DFT results

Task: estimate the optB88-vdW//rev-vdW-DF2 result for the reaction Ru(EtCp)2* → Ru(EtCp)* + (EtCp)* on Ru(10-15) precovered with 5.9 NH per nm² (surface cell area 1.69 nm²) (remark: the same calculation in rev-vdW-DF2 missed its lab check on clean surfaces' barriers; the layer rearranges into a higher form than its reference, and a lower one may exist; an adsorbate's ring lies on the surface, and has nearly left its metal; an adsorbed state may be short-lived; the barrier may be too high, as the path starts above the reactants' lowest state; the search may have missed a lower arrangement of the layer).
Answer: activation barrier from the adsorbed reactant 0.35 eV

Q: What does r2SCAN+rVV10//rev-vdW-DF2 give for the reaction Rh(acac)(cod)* → Rh(cod)* + acac* on Rh(211) (acac: acetylacetonate, cod: 1,5-cyclooctadiene) (remark: the same calculation in rev-vdW-DF2 missed its lab check; the barrier may be too low, as DFT didn't follow the whole path; the slab's lower magnetic state isn't used)?
A: The activation barrier from the adsorbed reactant is 0.29 eV and the energy of the transition state relative to the gas-phase reactant is -3.96 eV.

Task: estimate the r2SCAN+rVV10//rev-vdW-DF2 result for NH₃* decomposition to NH₂* + H* over Mo(110) in the presence of coadsorbed ethylcyclopentadienyl (EtCp) at 2.3 nm⁻² (surface cell area 1.75 nm²) (remark: the same calculation in rev-vdW-DF2 missed its lab check on clean surfaces' barriers).
Answer: activation barrier from the adsorbed reactant 0.64 eV and reverse activation barrier from the separately adsorbed products 1.90 eV

Q: What does r2SCAN+rVV10//rev-vdW-DF2 give for CH₂CO(ads) → CH₂(ads) + CO(ads) on mixed-terminated (Al/Ru) RuAl(110) (remark: the same calculation in rev-vdW-DF2 missed its lab check; the saddle is mainly another motion than the bond's breaking; the slab's lower magnetic state isn't used)?
A: The activation barrier from the adsorbed reactant is 0.70 eV and the energy of the transition state relative to the gas-phase reactant is -1.67 eV.

Q: What does RPBE//rev-vdW-DF2 give for *CH₃CH₂CH₃ → *CH₃CH₂CH₂ + *H over Ir(100) (remark: the reactant is unbound in this method, so this means little)?
A: The activation barrier from the adsorbed reactant is 0.61 eV.

Task: estimate the r2SCAN+rVV10//rev-vdW-DF2 result for the reaction CH3N(CH3)CH2C(CH3)O* → CH3CCH2N(CH3)CH3* + O* on Al-terminated NiAl(100) (remark: the same calculation in rev-vdW-DF2 missed its lab check).
Answer: activation barrier from the adsorbed reactant 0.82 eV and energy of the transition state relative to the gas-phase reactant -2.82 eV

Q: What does RPBE//rev-vdW-DF2 give for the SiH₂I₂* → SiH₂I* + I* elementary reaction on Si-terminated MnP-type RhSi ((011) facet, axes b < a < c) with an F precoverage of 10.1 per nm² (surface cell area 1.58 nm²) (remark: the surface itself rearranges; the layer rearranges into a lower form than its reference; the layer has a lower arrangement that the search missed; the barrier may be too high, as the path starts above the reactants' lowest state; counts from the reactant's rearranged layer; the top may be too high, as its layer is in a higher form than the reactant's; may include a further rebuilding of the surface)?
A: The activation barrier from the adsorbed reactant is 4.18 eV.

Q: What does RPBE//rev-vdW-DF2 give for CH₃N(CH₂)CH₂CH₂N(CH₃)CH₃ transfer from adsorbed Ni(CH₃N(CH₂)CH₂CH₂N(CH₃)CH₃)Cl₂ to the Al-terminated Ni₂Al₃(101̄1) surface to leave adsorbed NiCl₂?
A: The activation barrier from the adsorbed reactant is 0.40 eV.